Calculated properties

1. Ag3Cu, (110)-oriented film, ~8 Å thick ({100} of the parent cubic lattice): DFT (PBEsol) theoretical energy gap 0.00 eV
2. HfWZn4 (space group F-43m, No. 216), neutral antisite W on the Hf sublattice, 24-site supercell: r2SCAN meta-GGA density of states within about 0.4 eV of the Fermi energy 0.403 states/eV per atom
3. Hf2InN (space group P6_3/mmc, No. 194), Zr replacing Hf, site fraction 1/16: r²SCAN+SOC density of states within about 0.4 eV of the Fermi energy 0.335 states/eV per atom
4. Cd2Ge2P3As (space group C2, No. 5), C replacing As, site fraction 1/4: PBEsol+D3(BJ) (remark: doubtful: it includes the strain energy of another functional's geometry) ΔE_sub 2.69 eV
5. CsHF (space group C2/m, No. 12), neutral H vacancy, 24-site supercell: DFT (PBEsol) average outward breathing displacement of the defect's nearest neighbours -0.371 Å, largest displacement magnitude among host-lattice atoms 1.592 Å
6. VCoGe(0 1 0) surface (space group Pnma, No. 62), 3.6 Å thin film: PBEsol+DMFT long-time d-shell moment in the paramagnet (maximum over sites) 0.498 μB, largest instantaneous d-electron local moment 2.009 μB, m*/m_band 1.454
7. Rh3Pt (space group P6_3/mmc, No. 194), neutral Pt vacancy, Pt-rich limit, 24-atom supercell: r2SCAN meta-GGA E_f 1.45 eV
8. Rb2NiH4 (space group I4/mmm), (100) surface, 5.9 Å film: r2SCAN meta-GGA CBM depth below vacuum 1.22 eV
9. ZrMo2N3 (space group P6_3/mcm, No. 193), neutral Mo vacancy, 36-atom host supercell, chemical potentials taken from the elemental phases: r2SCAN meta-GGA E_f 0.82 eV
10. Au4Cu(1 1 0) surface (space group I4/mmm, No. 139), 8.1 Å thin film: r²SCAN+D4 γ_surf 1.40 J/m² [experimental value: Cu0.2Au0.8 (alloy): mean surface energy 1.14 J/m² (1123 K)]
11. Pd3CuO6 (space group Cmmm, No. 65), neutral Pd vacancy (4-fold site), 30-site supercell: BEEF-vdW density of states within about 0.4 eV of the Fermi energy 0.527 states/eV per atom
12. Pt2NiCu9 (space group Cmmm, No. 65), neutral antisite Ni on the Cu sublattice (site 2 of 4), 24-site supercell: r2SCAN meta-GGA average outward breathing displacement of the defect's nearest neighbours -0.010 Å, largest displacement magnitude among host-lattice atoms 0.015 Å
13. Ru4Co7Ni (space group P3m1), Cu substituting for Ru (site 3 of 4), 25% Cu: DFT-LDA density of states within about 0.4 eV of the Fermi energy 1.196 states/eV per atom, near-EF spin polarization -20.96 %, total spin moment per cell 10.5 μB, maximum site-projected spin moment 1.744 μB
14. VFe2S4 (space group Pm, No. 6): r2SCAN meta-GGA average distance from V to its 8 nearest neighbors 2.477 Å, average distance from Fe to its 8 nearest neighbors 2.411 Å
15. YZr2Ga9 (space group P4/mmm), Ti substituting for Zr, 1 in 4: GAM density of states within about 0.4 eV of the Fermi energy 0.415 states/eV per atom
16. Ti3Si5C8 (space group Pm, No. 6), neutral Ti vacancy (site 1 of 3), 32-atom host supercell, chemical potentials taken from the elemental phases: r2SCAN meta-GGA E_f 4.03 eV
17. Ba2SrB2O6 (space group C2/m): r2SCAN meta-GGA cell volume per atom 14.7 Å^3/atom
18. Cd4Al3GaAs4S4 (space group R3m): SevenNet-0 (machine-learned potential) compression modulus 55 GPa
19. Pd8Sn3Pb (space group Pm): PET-MAD-S 1.6 (machine-learned potential) isotropic aggregate VS 1.470 km/s, θD from elastic constants 192.1 K
20. KIrS2 (space group R-3m), (11-20) surface, 7.4 Å film: optB86b-vdW ionization potential (IP) 3.76 eV
21. MgY2Rh4P3 (space group C222, No. 21), As replacing P (8-fold site), site fraction 1/9: r²SCAN+SOC (remark: doubtful: it includes the strain energy of another functional's geometry) ΔE_sub 0.05 eV
22. ScTi2N2(0 1 0) surface (space group Immm, No. 71), 8.2 Å thin film: r2SCAN meta-GGA theoretical energy gap 0.00 eV
23. NaP, (001)-oriented film, roughly 10 angstroms thick: DFT (PBEsol) CBM depth below vacuum 1.52 eV
24. Ti3FeIr2(1 0 1) surface (space group P4/mmm, No. 123), 5.6 Å thin film: TASK vacuum work function 3.08 eV
25. CoNi2Zn(1 0 0) surface (space group I4/mmm, No. 139), 3.5 Å thin film: r2SCAN meta-GGA density of states within about 0.2 eV of the Fermi energy 1.058 states/eV per atom, near-EF spin polarization -67.53 %, maximum site-projected spin moment 2.023 μB
26. AgInSn2 (space group P4/mmm, No. 123): MS-B86bl (remark: doubtful: it includes the strain energy of another functional's geometry) ΔEf 0.01 eV atom⁻¹
27. CdZn3S3Se (space group Pma2), neutral Zn vacancy (next to 2 S and 2 Se), 32-atom cell, from the pure elements: r2SCAN meta-GGA E_f 4.11 eV
28. pyrochlore In2Ge2O7, Hg replacing In, site fraction 1/8: ωB97X theoretical largest energy gap near the Fermi level 2.734 eV, theoretical ε(lowest unoccupied) − ε(highest occupied) 0.000 eV, total spin moment per cell 1 μB, maximum site-projected spin moment 0.180 μB [experimental value: undoped In2Ge2O7 (C2/m): band gap 4.43 eV]
29. BaLaPd2Ga2, (11-20) film, about 9 Å thick, with Pb for the outermost Ga: HSE06 hybrid DFT theoretical energy gap 0.00 eV
30. Pd3CuGa2(0 1 0) surface (space group Ibam, No. 72), 19.7 Å thin film: HSE06 hybrid DFT vacuum work function 4.74 eV
31. Sc3Sb2Te (space group P6_3/mmc, No. 194): DFT (PBEsol) density of states within about 0.4 eV of the Fermi energy 0.392 states/eV per atom
32. Ni7Al (space group Fm-3m, No. 225), neutral Ni vacancy (next to 12 Ni), Al-rich limit, 32-atom supercell: DFT (PBEsol) E_f 1.78 eV